{"compound": "Au2 Sr1", "space_group": "No. 191", "system": "(11-20) surface plane, 12.0 Å film", "method": "WC", "remark": "doubtful: it includes the strain energy of another functional's geometry", "surface energy per unit area [J/m2]": 1.03}
{"compound": "C3 Nb1 Ta2", "space_group": "No. 164", "system": "(10-10) surface plane, 10.9 Å film", "method": "LDA", "remark": "doubtful: it includes the strain energy of another functional's geometry", "surface energy per unit area [J/m2]": 3.99}
{"compound": "HfSn", "space_group": "R-3m", "system": "(11-20) surface, 6.4 Å film", "method": "PBEsol", "surface energy per unit area [J/m2]": 1.36}
{"compound": "delafossite CuInO₂", "space_group": "No. 166", "system": "(10-10) surface plane, 5.7 Å film", "method": "PBE", "surface energy per unit area [J/m2]": 1.25}
{"compound": "Co2 Ru1", "space_group": "No. 164", "system": "(0001) surface plane, 12.5 Å film", "method": "vdW-DF-C09", "remark": "doubtful: it includes the strain energy of another functional's geometry", "surface energy per unit area [J/m2]": 3.01}
{"compound": "N3 Nb1 Ti2", "space_group": "No. 139", "system": "(001) surface plane, 6.4 Å film", "method": "r2SCAN", "surface energy per unit area [J/m2]": 1.56}
{"compound": "Ge", "space_group": "P63/mmc", "system": "(0001) surface, 12.4 Å film", "method": "r2SCAN+SOC", "remark": "doubtful: it includes the strain energy of another functional's geometry", "surface energy per unit area [J/m2]": 0.32, "observed": "Ge (Fd-3m): surface energy = 1.06 J/m² ({111} implied)"}
{"compound": "CuTlSe2", "space_group": "I-42d", "system": "(110) surface, 4.1 Å film", "method": "WC", "surface energy per unit area [J/m2]": 0.33}
{"compound": "antifluorite Li₂S", "space_group": "No. 225", "system": "(111) surface plane, 6.6 Å film", "method": "r2SCAN", "surface energy per unit area [J/m2]": 0.40}
{"compound": "Cd2 Hg1 S2 Te1", "space_group": "No. 156", "system": "(11-20) surface plane, 8.6 Å film", "method": "PBEsol", "surface energy per unit area [J/m2]": 0.24}
{"compound": "hcp Co", "space_group": "No. 194", "system": "(0001) surface plane, 4.0 Å film", "method": "PBEsol", "surface energy per unit area [J/m2]": 2.48, "observed": "Co (β (HCP), P63/mmc): mean surface energy = 2.1 J/m²"}
{"compound": "Ta1 Te4", "space_group": "No. 124", "system": "(100) surface plane, 19.9 Å film", "method": "PBEsol", "remark": "doubtful: it includes the strain energy of another functional's geometry", "surface energy per unit area [J/m2]": 0.18}
{"compound": "CuInTe2", "space_group": "I-42d", "system": "(110) surface, 8.7 Å film", "method": "PBEsol", "remark": "doubtful: it includes the strain energy of another functional's geometry", "surface energy per unit area [J/m2]": 0.43}
{"compound": "Ni2 Si2 Y1", "space_group": "No. 139", "system": "(100) surface plane, 7.9 Å film", "method": "MACE-MPA-0 (machine-learned potential)", "surface energy per unit area [J/m2]": 1.69}
{"compound": "Mg2 N4 Si1 Sn1", "space_group": "No. 82", "system": "(100) surface plane, 9.4 Å film", "method": "PBE+D3", "remark": "doubtful: it includes the strain energy of another functional's geometry", "surface energy per unit area [J/m2]": 3.07}
{"compound": "β-SbO2", "space_group": "C2/c", "system": "(001) surface, 11.8 Å film", "method": "PBE+rVV10L", "remark": "doubtful: it includes the strain energy of another functional's geometry", "surface energy per unit area [J/m2]": 1.32}
{"compound": "Pd1 Pt1 Si1", "space_group": "No. 119", "system": "(100) surface plane, 6.0 Å film", "method": "MACE-MPA-0 (machine-learned potential)", "remark": "doubtful", "surface energy per unit area [J/m2]": 1.29}
{"compound": "Al1 N2 Sc1", "space_group": "No. 141", "system": "(001) surface plane, 8.4 Å film", "method": "rev-vdW-DF2", "remark": "doubtful: it includes the strain energy of another functional's geometry", "surface energy per unit area [J/m2]": 1.64}
{"compound": "Mo1 Pb2", "space_group": "No. 180", "system": "(0001) surface plane, 12.6 Å film", "method": "r2SCAN", "surface energy per unit area [J/m2]": 0.63}
{"compound": "Ba2 F2 Mn2 O1 Se2", "space_group": "No. 139", "system": "(100) surface plane, 8.5 Å film", "method": "CHGNet 0.3.0 (machine-learned potential)", "surface energy per unit area [J/m2]": 0.41}
{"compound": "Co1 Si1 Ti1", "space_group": "No. 189", "system": "(10-10) surface plane, 5.2 Å film", "method": "LDA", "remark": "doubtful: it includes the strain energy of another functional's geometry", "surface energy per unit area [J/m2]": 3.35}
{"compound": "rhombohedral CdTiO₃", "system": "(10-11) surface plane, 4.3 Å film", "method": "MACE-MPA-0+D3(BJ) (machine-learned potential)", "surface energy per unit area [J/m2]": 1.20}
{"compound": "V2MnCo", "space_group": "P4/mmm", "system": "(110) surface, 6.1 Å film", "method": "r2SCAN", "remark": "doubtful: it includes the strain energy of another functional's geometry", "surface energy per unit area [J/m2]": 2.80}
{"compound": "Au3 Cu1 In2", "space_group": "No. 99", "system": "(110) surface plane, 5.0 Å film", "method": "WC", "remark": "doubtful: it includes the strain energy of another functional's geometry", "surface energy per unit area [J/m2]": 0.79}
{"compound": "Ge6 Nb1 Ta2", "space_group": "No. 21", "system": "(001) surface plane, 20.5 Å film", "method": "r2SCAN", "remark": "doubtful: it includes the strain energy of another functional's geometry", "surface energy per unit area [J/m2]": 1.87}
{"compound": "Mo5 W2", "space_group": "No. 12", "system": "(001) surface plane, 5.2 Å film", "method": "EAM (force field)", "surface energy per unit area [J/m2]": 2.59}
{"compound": "As2 In4 N1 P1", "space_group": "No. 8", "system": "(010) surface plane, 4.1 Å film", "method": "r2SCAN", "remark": "doubtful: it includes the strain energy of another functional's geometry", "surface energy per unit area [J/m2]": 0.47}
{"compound": "Mo1 Si4 W1", "space_group": "No. 67", "system": "(110) surface plane, 7.8 Å film", "method": "PBEsol", "surface energy per unit area [J/m2]": 2.80}
{"compound": "Ba1 Ge1 Li2 S4", "space_group": "No. 121", "system": "(100) surface plane, 16.7 Å film", "method": "r2SCAN", "surface energy per unit area [J/m2]": 0.50}
{"compound": "InGaO3", "space_group": "R-3", "system": "(0001) surface, 14.1 Å film", "method": "MACE-MPA-0 (machine-learned potential)", "surface energy per unit area [J/m2]": 1.20}
{"compound": "Ni2AlAs", "space_group": "Pmc21", "system": "(010) surface, 5.6 Å film", "method": "PBEsol", "surface energy per unit area [J/m2]": 1.07}
{"compound": "LiAgF2", "space_group": "R-3m", "system": "(10-10) surface, 3.4 Å film", "method": "PBEsol", "surface energy per unit area [J/m2]": 0.80}